DFT results

| formula | space group | theory | result |
|---|---|---|---|
| AlTaZr | Imma | HSE | calculated band-gap energy 0.00 eV |
| Sc2Y2SeS3 | Pm | MACE-MPA-0 (machine-learned potential) | heat of formation -1.82 eV per atom |
| CaAuAg | Imma | r2SCAN+rVV10 | volume per atom 21.1 Å3/atom |
| Sr2SeI2 | P-3m1 | PET-OMAD-S+D3(BJ) (machine-learned potential) | elastic constant C44 11.34 GPa; polycrystalline Poisson's ratio ν (Hill average) 0.285 |